Simulation summary

pristine (111) facet of Cu, ordered monolayer of the thiol C6H6S (R-SH → RS* + ½ H2, R = phenyl), coverage 5.21 molecules nm⁻², 2 per surface cell
functional: optB88-vdW on rev-vdW-DF2 geometries
remark: not checked against measurements; without the metal adatoms that real thiolates bind
energy of reaction per attached molecule starting from the unfunctionalised substrate and the gas (negative if downhill): -1.20 eV

an isolated pair of neutral Be and Tc atoms, lowest electronic state found, head-on collision, by centre-of-mass energy
functional: scalar-relativistic CCSD(T)
remark: not checked against measurements
internuclear separation at closest approach for E = 1000 eV: 0.354 Å
internuclear separation at closest approach for E = 3000 eV: 0.2134 Å

elementary step TiI₄* → TiI₃* + I* on the Si termination of C54-TiSi₂(111) at 8.8 nm⁻² Si precoverage, lateral cell area: 1.36 nm²
functional: optB88-vdW//rev-vdW-DF2
remark: the same calculation in rev-vdW-DF2 missed its lab check on clean surfaces' barriers
E_TS − E_IS, with the adsorbed reactant as initial state: 0.22 eV
transition-state energy referenced to the vapour-phase reactant: -0.82 eV

ZnInGaO₄ in R3m, Al at the Ga position
functional: HSE06
d_min(Al–O), q = 0: 1.85 Å
off-center displacement of Al (charge state 0): 0.00 Å

gas-phase ion-pair formation e⁻ + SiH2(nPr) → SiH2⁻ + nPr⁺ (rearranged) + e⁻
functional: ωB97M-V//ωB97X-D3(BJ)
remark: not checked against measurements
thermochemical threshold at 0 K: 8.61 eV

gaseous Mo(NtBu)F, name: (tert-butylimido)fluoromolybdenum
functional: binary-encounter-Bethe (BEB) theory on Hartree-Fock orbitals with an ωB97M-V threshold
remark: not checked against measurements; Hartree-Fock's electronic state may differ from DFT's
total electron impact ionisation cross-section at 8 eV: 0.0317 Å²
total electron impact ionisation cross-section at 10 eV: 0.302 Å²
total electron impact ionisation cross-section at 12 eV: 0.750 Å²
total electron impact ionisation cross-section at 15 eV: 2.01 Å²
total electron impact ionisation cross-section at 20 eV: 5.52 Å²
total electron impact ionisation cross-section at 30 eV: 11.0 Å²

α-Si₃N₄, Pt at the Si position, 6c site, 4 nitrogen neighbours, average distance 1.74 Å, chemical potentials fixed at the pure-element values
functional: rev-vdW-DF2 with HSE06 band edges
remark: not checked against measurements
midgap formation energy: 7.74 eV
stable charge state q at midgap E_F: -1 e

ZrSi2-type HfSi₂
functional: rev-vdW-DF2
harmonic formation enthalpy at 298 K: -0.556 eV/atom

pristine molybdenum (110) substrate, Cl atom (bonded to Al, and to 2 Mo of the surface) of intact adsorbed AlCl3, coverage 0.89 × 10¹⁴ cm⁻²
functional: r2SCAN on r2SCAN+rVV10 geometries
remark: at best metastable, as a reacted form is lower
net Bader charge of the chlorine atom in the ground state: -0.75 e
Q_Bader of Cl (final state, incl. core-hole charge): -0.15 e
number of electrons gained by the adsorbate on core-hole formation from Bader analysis, which overestimates the charge transfer: 0.62

dissociative ionization of gaseous NbF₅(C₂H₄) to NbF₅⁺ + C₂H₄ + 2e⁻ by electron impact
functional: PBE0-D3(BJ)//ωB97X-D3(BJ)
remark: not checked against measurements
thermochemical threshold at 0 K: 13.46 eV

tetragonal (P42/nmc) HfO2, clamped to the polar phase's (101) plane at 0% biaxial strain, in its own lowest orientation
functional: PBEsol
remark: the same calculation in r2SCAN+rVV10 missed its lab check; functionals disagree widely
direction-averaged clamped-strain static permittivity: 78.5
clamped static out-of-plane κ for a fourfold axis about 45° to the film normal: 65.4
minimum principal static dielectric constant (clamped, constant strain): 17.9
middle eigenvalue of the static dielectric tensor at fixed strain: 103.4
ε_max^S (static, largest principal value): 114.1

Al in Fm3̄m, freestanding [100]-oriented nanowire, 1.03 nm in diameter,, 21 atoms per unit cell
functional: r²SCAN
average bond length change upon relaxation from the ideal cut: -1.1 %
maximum wire width measured from nucleus to nucleus: 8.7 Å

amorphous SiO2 of ordinary density, built by bond switching, one triplet O2 molecule, at one cell's bottleneck, in a ring of 10 Si and 10 O atoms, centred 2.62 Å from the nearest atom of the undisturbed glass, closest contact O to O 2.64 Å
functional: rev-vdW-DF2 on r2SCAN+rVV10 geometries
remark: the same calculation in r2SCAN+rVV10 missed its lab check on average over such films; the glass is a bond-switching model; the search can miss sites where the gas takes an electron or reacts
overall permeation barrier along the optimal minimum-energy path (MEP) through the glass, referenced to the isolated gas species: 0.23 eV
activation energy for diffusion, from the most stable site to the top of the easiest path through the glass: 0.50 eV

gaseous GeH2F⁻, singlet, anion of: fluorogermyl radical
functional: ωB97X-D3(BJ)
harmonic vibrational frequency of mode 1 of 6 (ascending order): 513 cm-1
harmonic vibrational frequency of mode 2 of 6 (ascending order): 675 cm-1
harmonic vibrational frequency of mode 3 of 6 (ascending order): 724 cm-1
harmonic vibrational frequency of mode 4 of 6 (ascending order): 902 cm-1
harmonic vibrational frequency of mode 5 of 6 (ascending order): 1752 cm-1
harmonic vibrational frequency of mode 6 of 6 (ascending order): 1757 cm-1

[Au(C₂O₄)(OH)(H₂O)](aq), square planar, singlet, ligand bound by 2 carboxyl O; ligand, in any protonation state: oxalate
functional: ωB97M-V/SMD//B3LYP-D4 with no outer waters
WBI_min(Au–O_carboxyl): 0.35
greatest Wiberg BO of any Au–O(carboxy) bond: 0.46
WBI of the Au–O(hydroxide) bond: 0.54
Wiberg bond index (WBI) of the Au–water bond: 0.31

gas-phase dissociation InMePh⁺ → InPh⁺ + CH3
functional: ωB97M-V//ωB97X-D3(BJ)
remark: not checked against measurements
dissociation energy D_0: 2.67 eV

aqueous [Ni(C2H4NO2)2(H2O)2], octahedral, triplet, ligand bound by 2 amine N and 2 carboxyl O; ligand, in any protonation state: glycinate
functional: B3LYP-D4/C-PCM with no outer waters
r(O–H) for the most positive H: 0.971 Å
zero point energy E_ZP: 497.7 kJ mol⁻¹
coordination number of Ni: 6

bare TiN(100), inhibitor layer of 1,2,4-triazole (bound by triazole → C2H2N3* + ½ H2), 1.78 nm² cell, 0.6 molecules per nm²
functional: r2SCAN+rVV10
work function φ: 3.45 eV

wurtzite AlN in P63mc, Mg on Al's site next to O on N's site, in its lowest form at each charge
functional: HSE06
remark: not checked against measurements
algebraically smallest eigenvalue of P_ij, the elastic dipole tensor, in the +1 charge state with E_F at the valence-band edge (positive if the crystal expands): 3.8 eV
intermediate principal component of the defect elastic dipole in charge state +1, Fermi energy at the valence-band maximum, positive for a defect that expands the host: 4.0 eV
largest principal value of the elastic dipole tensor in charge state +1 with the Fermi level at the VBM (positive for lattice expansion): 7.2 eV

NH2NH adsorbed on Ru(0001) precovered with 5.9 O per nm², 1.02 nm² cell
functional: RPBE//rev-vdW-DF2
remark: the same calculation in rev-vdW-DF2 missed its lab check on clean surfaces
E_f (vs. NH₃(g), H₂(g)): 1.25 eV
change in adsorption energy relative to the clean surface (positive = weaker binding): 0.16 eV

gas-phase reaction Al(CH3CH(CH2)CH3)2(hfac) → Al(CH3CH(CH2)CH3)(hfac) + CH3CH(CH2)CH3, hfac: hexafluoroacetylacetonate
functional: a collision-limit estimate on r2SCAN-D4//PBE0-D3(BJ) with Lindemann falloff
remark: not checked against measurements
log10 of an upper bound on the rate constant in s⁻¹ at 300 °C, in 100 Pa of N₂: 1.6

Si, substitutional Te dopant neighboring a F interstitial, charge +1, C3v symmetry, local vibrational mode: the only one, mainly a stretch of Si-F
functional: PBEsol at r2SCAN's lattice
vibrational wavenumber in the harmonic approximation using a cell with 64 sites and a single k point: 559 cm-1

single Mg atom on freestanding 1T-ZrS₂ monolayer with two S vacancies at nearest sites on opposite faces
functional: RPBE on r2SCAN+rVV10 geometries
remark: not checked against measurements; the empty opening is metastable
barrier to cross the sheet from its landing position: 1.54 eV

surface-hydroxylated anatase TiO₂(001) (4.7 OH_t/nm²), C atom (in C4H13N2OTi; bonded to 3 H and N; one of 4 alike) of the adsorbed product of the step O-Ti(NMe2)3* + H2O → O-Ti(NMe2)2(OH)* + HNMe2 (earlier: Ti(NMe2)4 binds at O-H and loses NMe2 as HNMe2), coverage 0.78 × 10¹⁴ cm⁻²
functional: HSE06 ΔSCF on r2SCAN+rVV10 geometries
remark: its lab check passed, but had no case like this; the real surface's full reconstruction is left out; the product may have lower forms
carbon 1s ionisation energy referred to the adsorbate-free surface's vacuum level after calibration against a single measured line: 290.82 eV